Task: estimate the SevenNet-0 (machine-learned potential) result for Ta₂Hf₅ (C2/m, No. 12).
Answer: bulk modulus B 111 GPa

Task: estimate the PBEsol result for Ni₇Ag (Fm3̄m, No. 225).
Answer: bulk modulus B 208 GPa

Q: What does MACE-MPA-0 (machine-learned potential) give for LaNi₄Pb (Cmmm, No. 65)?
A: The bulk modulus B is 104 GPa.

Task: estimate the r2SCAN result for In₃AlNAs₃ (P3m1, No. 156).
Answer: bulk modulus B 71 GPa

Task: estimate the PBEsol result for CsAsH (C2/m, No. 12).
Answer: bulk modulus B 11 GPa

Task: estimate the PBEsol result for Li₄HF₃ (Pm3̄m, No. 221).
Answer: bulk modulus B 62 GPa

Task: estimate the PET-MAD-S 1.6 (machine-learned potential) result for In₅AsAlP₇ (R3m, No. 160).
Answer: bulk modulus B 65 GPa

Task: estimate the PBEsol result for ZnSiSbP (I2₁2₁2₁, No. 24) (lattice fixed to that of ZnSiSbAs).
Answer: bulk modulus B 51 GPa

Q: What does PET-OMat-S (machine-learned potential) give for Zn₄MnSe₄Te (I4̄, No. 82)?
A: The bulk modulus B is 51 GPa.

Task: estimate the PBEsol result for vacancy-ordered double perovskite Rb₂SeBr₆.
Answer: bulk modulus B 14 GPa

Q: What does r2SCAN give for TiAgSi2 (P4/nmm)?
A: The bulk modulus B is 128 GPa.

Task: estimate the r2SCAN+D3(BJ) result for HfPtSSe₃ (Pm, No. 6).
Answer: bulk modulus B 39 GPa

Q: What does r2SCAN give for CsHg (P1̄, No. 2)?
A: The bulk modulus B is 7 GPa.

Q: What does PET-OMat-S (machine-learned potential) give for TiPt₄Al₃ (P4/mmm, No. 123)?
A: The bulk modulus B is 182 GPa.

Q: What does MACE-MPA-0 (machine-learned potential) give for La₆As₃PSe₂ (C2/m, No. 12)?
A: The bulk modulus B is 67 GPa.

Q: What does PBEsol give for PdAl₂ (Fm3̄m, No. 225)?
A: The bulk modulus B is 119 GPa.

Q: What does r2SCAN give for V₂WFe (Fm3̄m, No. 225)?
A: The bulk modulus B is 250 GPa.

Task: estimate the MACE-MPA-0 (machine-learned potential) result for BaAg₂ (Cmmm, No. 65).
Answer: bulk modulus B 29 GPa

Q: What does PET-OMat-S (machine-learned potential) give for FeGa5 (I4/mcm)?
A: The bulk modulus B is 79 GPa.

Q: What does SevenNet-0+D3(BJ) (machine-learned potential) give for Al₂TaNbO₈ (Cm, No. 8)?
A: The bulk modulus B is 182 GPa.

Q: What does PBEsol give for Mg₂NiGa₃ (R3̄m, No. 166)?
A: The bulk modulus B is 82 GPa.

Q: What does PET-MAD-S 1.6 (machine-learned potential) give for CuCd2ScTe4 (I-42m)?
A: The bulk modulus B is 44 GPa.

Q: What does r2SCAN give for LaLuO₃ (Imma, No. 74)?
A: The bulk modulus B is 149 GPa.

Task: estimate the MACE-MPA-0 (machine-learned potential) result for WCo3Ni4 (I4/mmm).
Answer: bulk modulus B 228 GPa